Computed values

At the scalar-relativistic r²SCAN level, an isolated pair of neutral Re atoms (lowest electronic state found, classical scattering by the repulsive part of the potential, by centre-of-mass energy) (remark: not checked against measurements) shows a MTCS at 100 eV of 5.03 Å², a MTCS at 300 eV of 3.49 Å², a MTCS at 1000 eV of 2.15 Å² and a MTCS at 3000 eV of 1.28 Å².